formula & theory & shortest distance across [Å] \\
\hline
rhombohedral ZnGeO₃(0001)/cubic Si(111) & r2SCAN+rVV10 & 1.76 \\